Task: estimate the HSEsol result for LiHSe [Cc, monoclinic].
Answer: computed electronic band gap 3.71 eV